Calculated properties

evGW0@r2SCAN gives ScTaO4 (space group #109) a calculated bandgap of 5.21 eV.

DFT (PBEsol) gives ordered LiCl0.75Br0.25 (space group #221) (biaxial ε∥ = -1.2%, (001) plane) an E(ε) − E(0) of 1.080 meV per atom and a mean in-plane stress (negative in compression) of -0.865 GPa.